{"formula": "YbLu3Co8", "sg": "P-4m2", "xc": "HSE06", "calculated energy band gap [eV]": 0.0}
{"formula": "VNi2Al3", "sg": "P4/mmm", "xc": "WC", "density of states within about 0.2 eV of the Fermi energy [states/eV per atom]": 0.459}
{"formula": "ZnThBr6", "sg": "C2/m", "xc": "rVV10", "lowest zone-center optical phonon frequency (negative if imaginary) [cm⁻¹]": 40.97}
{"formula": "Li2BeSiTe4", "sg": "I-4", "case": "at 6 GPa", "xc": "r²SCAN", "a-axis lattice constant [Å]": 6.017, "unit-cell edge length c [Å]": 10.63, "calculated density [g/cm³]": 4.845, "mean nearest-neighbor separation [Å]": 2.441, "smallest first-neighbour distance of lithium [Å]": 2.583, "distance from Li to its farthest first-shell neighbor [Å]": 2.615}
{"formula": "PtB3", "sg": "P-6m2", "xc": "GGA-PBEsol", "mean atomic volume [Å3/atom]": 9}
{"formula": "NiCuTe", "sg": "F-43m", "xc": "rMS-RPBEl", "density of states within about 0.2 eV of the Fermi energy [states/eV per atom]": 0.500, "average Fermi velocity [10⁵ m/s]": 6.186}
{"formula": "Ir4NiPd3Si4", "sg": "I-42m", "xc": "AM05", "remark": "doubtful: it includes the strain energy of another functional's geometry", "formation energy from the elements [eV per atom]": -0.4}
{"formula": "Hg2PbGeP4", "sg": "I-4", "xc": "LDA", "calculated energy band gap [eV]": 0.0}
{"formula": "InGa3P2Sb2", "sg": "P-4m2", "case": "(001) in-plane biaxial strain of -3%", "xc": "r²SCANh", "calculated energy band gap [eV]": 0.9}
{"formula": "NaLaSeS", "sg": "C2/m", "xc": "r²SCAN", "calculated density [g/cm³]": 4.192, "mean nearest-neighbor separation [Å]": 2.963, "a-axis lattice constant [Å]": 13.76, "length of lattice vector b [Å]": 4.294, "unit-cell edge length c [Å]": 7.441, "interaxial angle β in the conventional cell [°]": 100.4}
{"formula": "In5Ga2Sb3As4", "sg": "R3m", "case": "under uniaxial strain of -1.2% in the [0001] direction", "xc": "HSE06", "calculated energy band gap [eV]": 0.0}
{"formula": "PbO", "sg": "Pnma", "case": "at 3 GPa", "xc": "HSE06", "calculated energy band gap [eV]": 2.4, "experimental value": "PbO (litharge (α, tetragonal), P4/nmm) at ambient pressure: band gap = 1.9 eV"}
{"formula": "In2GaAlAs4", "sg": "Pmm2", "xc": "r²SCAN", "mean atomic volume [Å3/atom]": 26}
{"formula": "Hf2MoAu", "sg": "P4/mmm", "xc": "HSE06", "calculated energy band gap [eV]": 0.0}
{"formula": "YScZnAg", "sg": "F-43m", "xc": "vdW-DF3-opt1", "formation energy from the elements [eV per atom]": -0.3}
{"formula": "CsSiSe3", "sg": "P-1", "xc": "PET-OMat-S+D3(BJ) (machine-learned potential)", "mean atomic volume [Å3/atom]": 32}